Calculated properties

With DFT-r2SCAN, we obtain for a (1 0 1)-oriented surface of Sc<sub>5</sub>RhAg<sub>4</sub> in P4/mmm (thickness t = 6.5 Å) a surface energy of 1.40 J/m2. With MEAM (force field), we obtain for a (0 0 1)-oriented surface of FeCoNi<sub>3</sub> in Cmcm (thickness t = 3.5 Å) a surface energy of 2.03 J/m2. Calculations on a (0 0 1)-oriented surface of LaVO<sub>4</sub> in I4<sub>1</sub>/a (thickness t = 14.8 Å) with DFT-HSE06 yield a surface energy of 0.61 J/m2. Calculations on a (11-20)-oriented surface of PdNi<sub>3</sub>GeSi in P3m1 (thickness t = 5.9 Å) with AM05 (remark: doubtful: it includes the strain energy of another functional's geometry) yield a surface energy of 1.92 J/m2. With SevenNet-l3i5+D3(BJ) (machine-learned potential), we obtain for a (1 0 0)-oriented surface of SrSiAs<sub>2</sub>O<sub>8</sub> in C2/m (thickness t = 11.8 Å) a surface energy of 1.72 J/m2. With PET-OMat-S (machine-learned potential), we obtain for a (1 0 0)-oriented surface of AgInS<sub>2</sub> in Pmn2<sub>1</sub> (thickness t = 6.2 Å) a surface energy of 0.27 J/m2. With DFT (LDA), we obtain for the (11-20) surface of GaAlAs2 in P-3m1 (11.2 Å film) (remark: doubtful: it includes the strain energy of another functional's geometry) a surface energy of 0.79 J/m2. Calculations on a (10-10)-oriented surface of Ca<sub>3</sub>Au<sub>2</sub>AgIn<sub>3</sub> in P-62m (thickness t = 13.7 Å) with r2SCAN+SOC (remark: doubtful: it includes the strain energy of another functional's geometry) yield a surface energy of 0.95 J/m2. Calculations on a (1 0 0)-oriented surface of HfNiGe<sub>2</sub> in P4/nmm (thickness t = 7.6 Å) with DFT-r2SCAN yield a surface energy of 1.67 J/m2. Calculations on a (10-10)-oriented surface of Cs<sub>3</sub>Cl<sub>2</sub>Br in P-3m1 (thickness t = 12.8 Å) with DFT-HSE06 yield a surface energy of 0.27 J/m2. Calculations on a (1 1 0)-oriented surface of RhGa<sub>4</sub> in P-42<sub>1</sub>c (thickness t = 10.5 Å) with DFT-HSE06 (remark: doubtful: it includes the strain energy of another functional's geometry) yield a surface energy of 0.77 J/m2. Calculations on a (0 0 1)-oriented surface of Ca<sub>3</sub>FeN<sub>3</sub> in Cmcm (thickness t = 5.0 Å) with MS1 (remark: doubtful: it includes the strain energy of another functional's geometry) yield a surface energy of 0.82 J/m2. Calculations on a (0 1 0)-oriented surface of NbRu<sub>3</sub>Ni<sub>2</sub>Al<sub>4</sub> in Amm2 (thickness t = 6.3 Å) with DFT-HSE06 (remark: doubtful: it includes the strain energy of another functional's geometry) yield a surface energy of 2.31 J/m2. Calculations on a (1 0 0)-oriented surface of MgSbSe<sub>2</sub>Br in C2/m (thickness t = 13.0 Å) with DFT-PBEsol yield a surface energy of 0.27 J/m2. Calculations on the (100) surface of V5Al2 in C2/m (9.1 Å film) with DFT (LDA) (remark: doubtful: it includes the strain energy of another functional's geometry) yield a surface energy of 2.59 J/m2. Calculations on a (11-20)-oriented surface of BaPdP in P-6m2 (thickness t = 10.4 Å) with PET-MAD-S 1.6 (machine-learned potential) yield a surface energy of 0.88 J/m2. Calculations on a (10-10)-oriented surface of Ca<sub>2</sub>MgRh<sub>3</sub> in P6<sub>3</sub>/mmc (thickness t = 4.7 Å) with r2SCAN+rVV10 yield a surface energy of 1.39 J/m2. With DFT (LDA), we obtain for the (010) surface of Ti3Ge in Cmcm (9.1 Å film) a surface energy of 2.05 J/m2. With SevenNet-0 (machine-learned potential), we obtain for a (0 1 0)-oriented surface of Ag<sub>2</sub>GeTe<sub>3</sub> in Cc (thickness t = 13.3 Å) a surface energy of 0.20 J/m2. With DFT-PBEsol, we obtain for the (010) surface of BaAgF6 in C2/m (7.7 Å film) a surface energy of 0.15 J/m2. With PET-OMat-S (machine-learned potential), we obtain for a (0 0 1)-oriented surface of Ti<sub>3</sub>Al in Pmmn (thickness t = 10.1 Å) a surface energy of 1.83 J/m2. With MACE-MPA-0 (machine-learned potential), we obtain for the (110) surface of MgSnSb2 in I-42d (9.2 Å film) a surface energy of 0.41 J/m2. With DFT-PBEsol, we obtain for a (10-10)-oriented surface of NbCo in P6<sub>3</sub>/mmc (thickness t = 8.6 Å) a surface energy of 2.91 J/m2. With DFT-HSE06, we obtain for a (0 1 0)-oriented surface of Y<sub>3</sub>RhPd<sub>2</sub>In<sub>2</sub>Sn in Amm2 (thickness t = 13.2 Å) (remark: doubtful: it includes the strain energy of another functional's geometry) a surface energy of 1.38 J/m2. Calculations on a (1 0 0)-oriented surface of BaPd<sub>4</sub>Ge<sub>4</sub> in I4/m (thickness t = 8.6 Å) with DFT-PBEsol yield a surface energy of 0.78 J/m2. With DFT-HSE06, we obtain for a (0 0 1)-oriented surface of CuSbTe in Pnma (thickness t = 9.0 Å) (remark: doubtful: it includes the strain energy of another functional's geometry) a surface energy of 0.83 J/m2. Calculations on a (10-10)-oriented surface of Mg<sub>3</sub>Y<sub>3</sub>CuZn<sub>2</sub> in P-62m (thickness t = 19.2 Å) with HISS (remark: doubtful: it includes the strain energy of another functional's geometry) yield a surface energy of 1.34 J/m2. With TM, we obtain for a (1 0 0)-oriented surface of Ba<sub>2</sub>Mn<sub>3</sub>As<sub>2</sub>O<sub>2</sub> in I4/mmm (thickness t = 7.8 Å) (remark: not the ground state; doubtful: it includes the strain energy of another functional's geometry) a surface energy of 1.05 J/m2. Calculations on a (0 0 1)-oriented surface of ZnO in Pbca (thickness t = 8.4 Å) with HSEsol (remark: doubtful: it includes the strain energy of another functional's geometry) yield a surface energy of 1.20 J/m2. Calculations on a (10-10)-oriented surface of MgZn<sub>2</sub>O<sub>3</sub> in P-3m1 (thickness t = 7.8 Å) with DFT-r2SCAN yield a surface energy of 2.25 J/m2. Calculations on a (11-20)-oriented surface of BaSc<sub>2</sub>S<sub>3</sub> in P-3m1 (thickness t = 7.6 Å) with r2SCAN+SOC yield a surface energy of 0.82 J/m2. With BLYP, we obtain for the (10-10) surface of HfZr2 in P6/mmm (8.6 Å film) (remark: doubtful: it includes the strain energy of another functional's geometry) a surface energy of 1.46 J/m2.